r²SCAN predicts that YRu₂P₂ (I4/mmm, tetragonal) has an interband ε2 (0.5 eV) of 27, an interband ε2 (0.75 eV) of 23, an interband ε2 (1 eV) of 26, an interband ε2 (1.25 eV) of 20, an interband ε2 (1.5 eV) of 15 and an interband ε2 (2 eV) of 14.